Simulation summary

CaCuP (space group No. 194)
functional: HSE
formation energy: -0.96 eV per atom

BaSrZr2O6 (space group No. 225)
functional: r²SCAN
formation energy: -3.56 eV per atom

ScB3C3 (space group No. 223)
functional: r²SCAN
formation energy: 0.03 eV per atom

MnFeO2 (space group C2/m)
functional: r2SCAN+U
formation energy: -1.70 eV per atom

Cd2GeSe4 (space group No. 82)
functional: HSEsol
formation energy: -0.55 eV per atom

K2CuP (space group Cmcm)
functional: GGA-PBE
formation energy: -0.35 eV per atom

Ca5Ge (space group No. 140)
functional: GGA-PBE
formation energy: -0.15 eV per atom

NaCoPt2O6 (space group No. 146)
functional: r²SCAN
formation energy: -1.02 eV per atom

VCr2B2C (space group No. 65)
functional: r²SCAN
formation energy: -0.48 eV per atom

Li2HPO4·2H2O (space group P1)
functional: r2SCAN+rVV10
formation energy: -1.75 eV per atom

CoMnS2 (space group P-4m2)
functional: r2SCAN+rVV10
formation energy: -0.78 eV per atom

RhNbO4 (space group Cmmm)
functional: r²SCAN
formation energy: -2.03 eV per atom